First-principles data

At the DFT-HSE06 level, RbBa3Te3Br (P4/mmm) shows a computed least direct gap of 2.44 eV and a computed band gap with spin-orbit coupling of 2.15 eV.
According to r2SCANh, MgAgAs-type ScAuSn has a computed least direct gap of 1.82 eV, a computed band gap with spin-orbit coupling of 0.39 eV, a density of 8.93 g/cm³ and an energy above competing phases of -186 meV/atom.
According to DFT-HSE06, Ce3ZrO8 (Pm-3m) has a computed least direct gap of 3.58 eV.
At the optB86b-vdW level, PbBi2O4 (C2) shows a computed least direct gap of 1.64 eV.